First-principles data

[PET-OMAD-S (machine-learned potential)] Nb4Ga3 (space group P6/mmm): average volume per atom = 16.1 A^3/atom
[DFT (LDA)] α-O (space group #12): maximum atom-resolved spin moment = 1.000 Bohr magnetons